Calculated properties

| Crystal | Symmetry | System | expt. | Theory | Remark | Result |
|---|---|---|---|---|---|---|
| GaZnAsPo | P6$_{3}$mc | (11-20) face | - | DFT (r2SCAN) | - | surface formation energy 0.31 J m⁻² |
| Th$_{3}$Pr | Pm-3m | (100) face | - | DFT (r2SCAN) | - | surface formation energy 1.07 J m⁻² |
| SiP$_{2}$N$_{4}$S | P-3 | - | - | r²SCAN+rVV10 | - | volume 13.3 Å3/atom |
| Cu$_{2}$Ag$_{2}$SeO$_{5}$ | P2$_{1}$ | - | - | r²SCAN+rVV10 | - | largest atomic magnetic moment 0.58 Bohr magnetons; saturation magnetization 0.00 T; E(lowest non-FM order) − E(FM) -49 meV per magnetic atom |
| Sn$_{5}$Te$_{4}$ | P4/nmm | - | - | r²SCAN+rVV10 | - | mass density 6.53 g/cc; energy above the convex hull of competing phases 23 meV per atom; E$_{coh}$ 3.27 eV atom⁻¹; total DOS at the Fermi energy 0.22 per eV per atom |
| GaBa$_{2}$Se$_{3}$ | P2$_{1}$ | - | - | r²SCAN+rVV10 | - | net magnetization 0.00 μB per atom |
| In$_{3}$FeCaO$_{4}$ | R-3m | - | - | DFT (r2SCAN) | the magnetic order is undecided | largest atomic magnetic moment 3.97 Bohr magnetons; saturation magnetization 0.00 T |
| Os$_{5}$Ba$_{3}$O$_{15}$ | P4/mbm | - | - | DFT (PBEsol) | - | volume 12.7 Å3/atom |
| B20 MnGe | - | (100) face | - | DFT (PBEsol) | - | surface formation energy 1.67 J m⁻² |
| Ta$_{2}$Zr$_{3}$Nd | P4/mmm | - | - | DFT (r2SCAN) | - | volume 23.4 Å3/atom |
| Be15Al4O21 | P31m | - | - | hybrid DFT (HSE06) | - | net magnetization 0.00 μB per atom |
| akimotoite (MgSiO3) | R-3 | - | MgSiO3 (enstatite, Pbca): band gap = 8.8 eV (300 K, normal-incidence specular reflectance) | DD-RSH-CAM | - | computed band-gap energy 10.20 eV |
| InAsSe$_{3}$ | Fdd2 | - | - | r²SCAN+rVV10 | - | volume 26.1 Å3/atom |
| Ni$_{3}$Co$_{3}$C | P-3m1 | (0001) face | - | DFT (PBEsol) | - | surface formation energy 0.28 J m⁻² |
| RuOs2O6 | Pnnm | - | - | DFT (r2SCAN) | - | net magnetization 0.00 μB per atom |
| RuBiO$_{4}$ | C2 | (20-1) face | - | r²SCAN+rVV10 | perhaps lowered by a distortion | surface formation energy 0.89 J m⁻² |